DFT results

| crystal | symmetry | system | functional | magnetic moment of W (at the transition state) [μB] |
|---|---|---|---|---|
| iridium silicide (IrSi) | Pnma | vacancy-assisted W migration, on Ir's site, paired with a vacancy of Ir, axes b < a < c | optB86b-vdW on r²SCAN geometries | 0 |